Computed values

compound	symmetry	case	functional	remark	result
luzonite-type In0.75Ga0.25As	P-43m	neutral point defect V_In, 32-atom supercell	PBE	doubtful	net μ_spin per cell 0.004 μ_B; maximum atom-resolved spin moment 0.001 μ_B
ordered Sn0.5Ge0.5	Pmma	(100) surface plane, H-capped slab of thickness 10.8 Å	PBEsol	-	γ (relative to bulk and molecular H2) 0.344 J/m2
In2NP	R3m	point defect S_N, substituted fraction x = 1/7	r2SCAN	-	N(E) within ~0.4 eV of EF 0.076 states/eV per atom
Al4GaInP4As2	C2	-	r2SCAN	-	mean separation ⟨d⟩ between gallium and its 4 closest neighbors 2.407 angstrom; mean separation ⟨d⟩ between indium and its 4 closest neighbors 2.559 angstrom